With LDA, we obtain for TiMoGeSi3 (C2) a density of states within about 0.2 eV of the Fermi level of 0.406 states/eV per atom.